{"compound": "an isolated pair of neutral Al and Xe atoms", "system": "lowest electronic state found, head-on collision, by centre-of-mass energy", "method": "scalar-relativistic r²SCAN", "remark": "not checked against measurements", "classical turning point at 1 eV [Å]": 2.462, "classical turning point at 3 eV [Å]": 2.137, "classical turning point at 10 eV [Å]": 1.778, "classical turning point at 30 eV [Å]": 1.451, "classical turning point at 100 eV [Å]": 1.083, "classical turning point at 300 eV [Å]": 0.803}
{"compound": "an adlayer of atomic N on Si-terminated ZrSi2(021) (axes c < a < b)", "system": "0.92 nm² cell", "method": "RPBE//rev-vdW-DF2", "remark": "not checked against measurements", "average formation energy per adsorbate at a coverage of 1.1 nm⁻², relative to gas-phase N₂ [eV]": -0.73, "average formation energy per adsorbate at a coverage of 4.4 nm⁻², relative to gas-phase N₂ [eV]": -0.62}
{"compound": "tetragonal rutile SnO₂", "system": "La replacing Sn", "method": "r²SCAN with HSE06 band edges + a polaron self-interaction correction", "remark": "less sure for a partly filled d or f shell; the host's gap may be too narrow; this method missed its lab check", "transition level ε(0/1-) measured from the VBM [eV]": 0.95, "transition level ε(0/1-) measured down from the CBM [eV]": 1.90}
{"compound": "bare W(110)", "system": "reaction Hf(NEtMe)4 → C12H31HfN4* + H* (by C-H scission; Hf(NEtMe)4 = tetrakis(ethylmethylamido)hafnium) at a full inhibitor layer of bis(dimethylamino)dimethylsilane (bound by SiMe2(NMe2)2 → SiC4H12N* + C2H6N*; 1.3 per nm²), less one molecule per cell,, 1.48 nm² cell, gas at 10 Pa", "method": "transition-state theory on rev-vdW-DF2//r²SCAN+rVV10", "remark": "not checked against measurements; with estimated vibrations", "Arrhenius Ea of the reaction from the adsorbed state at 250 °C [eV]": 0.37, "log k (base 10, k in s⁻¹) for the surface reaction from the adsorbed state at 250 °C": 9.6, "log10 kr (reverse reaction, kr in s⁻¹) at 250 °C": 2.8, "log10 of the fraction of impinging molecules that react at 250 °C": 0.0}
{"compound": "gas-phase reaction P(NHMe)3 → PH(NHMe)2 + HN=CH2", "method": "PBE0-D3(BJ)", "remark": "not checked against measurements", "reaction enthalpy ΔHr at T = 298 K [kJ mol⁻¹]": 138.8, "entropy of reaction, ΔS_rxn (T = 298 K, P = 1 bar) [J/(mol K)]": 161}
{"compound": "O* on Mo(110) with 1.1 pre-adsorbed C₆H₆* per nm²", "system": "supercell area of 1.75 nm²", "method": "rev-vdW-DF2", "shortest adsorbate-to-substrate O–Mo bond distance [Å]": 2.05}
{"compound": "tetragonal MoSi₂", "system": "Cd replacing Mo", "method": "PBEsol", "remark": "not checked against measurements", "V_rel [Å^3]": 9.0, "rate of change of formation energy with (001) in-plane biaxial tensile strain [meV/%]": -252, "dE_f/dε (uniaxial stress ∥ [100], tensile ε > 0) [meV/%]": -93}
{"compound": "8-formula-unit CaTiO₃ perovskite supercell with 7 Sn substituted for Ti", "system": "single SQS cell clamped at its stress-free shape and volume, P1̄ space group, pseudocubic setting with a ≤ b ≤ c, one domain, T = 0 K", "method": "r²SCAN+rVV10 with PBEsol's Born charges and ε∞", "remark": "this method missed its lab check; r2SCAN+rVV10 overestimates undoped CaTiO3's permittivity", "orientationally averaged static dielectric constant": 19.9, "static dielectric constant ε0 in the a direction": 24.1, "static permittivity εb": 17.7, "c-axis static dielectric constant": 17.9}
{"compound": "am-Al₂O₃ with a surface OH concentration of 7.2 per nm²", "system": "P atom (in Cl2P; bonded to 2 Cl, and to O of the surface) of reacted PCl3 (split into Cl2P (on O) and HCl (with H from the slab, with no bond to the surface)), surface coverage 0.90 nm⁻²", "method": "r²SCAN+rVV10", "remark": "one small patch, and a learned potential made the glass; the surface is metastable, as it has a lower form; other products may be lower", "shortest P–Cl bond [Å]": 2.13, "longest P–Cl bond [Å]": 2.15, "P–O(surf) bond length [Å]": 1.54, "Δz above the uppermost heavy atom of the adsorbate-free surface [Å]": 0.8}
{"compound": "HF₂⁻ attack in aqueous solution that breaks the Si–Si bond of SiH-Si below the dimer of a nine-atom Si(100) cluster passivated with hydrogen", "system": "3 additional explicit water molecules, 1 M etchant, direct pathway without adduct formation", "method": "ωB97M-V/SMD//B3LYP-D4", "remark": "this method missed its lab check", "E_elec(RC) rel. to isolated reactants [kJ mol⁻¹]": -21.3, "electronic energy of the first transition state relative to the separated reactants (Si-F forms and Si-Si breaks) [kJ/mol]": 56.6, "relative electronic energy of the bond-cleaved intermediate with a new group on the central atom (separated reactants as zero) [kJ mol⁻¹]": 34.1, "electronic energy of the transition state involving 2 hydrogen transfers (TS2) referenced to the infinitely separated reactants [kJ mol⁻¹]": 57.6, "ΔE_elec of the product complex vs. separated reactants [kJ mol⁻¹]": -115.7}
{"compound": "a shorted capacitor of polar (Pca21) HfO2 (001) between C-ended TaC(111) electrodes", "system": "8 cation planes thick, rock-salt TaC strained to fit the film, single domain, polarization counted from cubic fluorite", "method": "PBEsol with a finer k-mesh on r²SCAN+rVV10 geometries", "remark": "the same calculation in HSE06 missed its lab check; an electrode reconstructed; an interface reacted", "electron barrier Φe at the interface with negative bound polarization charge [eV]": 2.41, "φBn at the interface where P points from the film into the electrode [eV]": 2.81, "hole injection barrier at the electrode from which the polarization points away [eV]": 2.10, "hole Schottky barrier height with polarization pointing toward the interface [eV]": 1.70}
{"compound": "the reactant complex of the gas-phase ligand exchange AlH(CH3)2 + AlH3 → AlH2(CH3) + AlH2(CH3)", "system": "singlet", "method": "PW6B95-D3(BJ)//ωB97X-D3(BJ)", "remark": "not checked against measurements", "ΔH_298 with respect to the isolated reactants [kJ mol⁻¹]": -151.7}